Computed values

Q: What does PET-OMat-S (machine-learned potential) give for Ag2Pd3Mg [P-3m1] (remark: without LO-TO splitting)?
A: The highest optical phonon frequency at Γ is 238 cm-1.

Q: What does GGA-PBEsol give for Al2BaSiSe6 [P1] (ε_biax = +1.2% in the (010) plane) (remark: without LO-TO splitting)?
A: The highest optical phonon frequency at Γ is 430 cm-1.

Task: estimate the r²SCAN result for CrLi2O2 [P-3m1] (remark: not the ground state; without LO-TO splitting).
Answer: highest optical phonon frequency at Γ 732 cm-1

Q: What does PET-OMat-S (machine-learned potential) give for In4N3Sb [P3m1] (remark: without LO-TO splitting)?
A: The highest optical phonon frequency at Γ is 555 cm-1.

Task: estimate the PET-MAD-S 1.6 (machine-learned potential) result for VGaFe2 [Fm-3m] (under biaxial strain of -2.25% in the (001) plane, other dimensions fixed) (remark: without LO-TO splitting).
Answer: highest optical phonon frequency at Γ 339 cm-1

Q: What does r²SCAN give for ZnSnS2 [P-3m1] (remark: without LO-TO splitting)?
A: The highest optical phonon frequency at Γ is 256 cm-1.

Q: What does PET-OMat-S (machine-learned potential) give for W2InKO8 [P-3m1] (remark: without LO-TO splitting)?
A: The highest optical phonon frequency at Γ is 952 cm-1.

Task: estimate the r²SCAN result for PdK2S2 [Cmc21] (remark: without LO-TO splitting).
Answer: highest optical phonon frequency at Γ 324 cm-1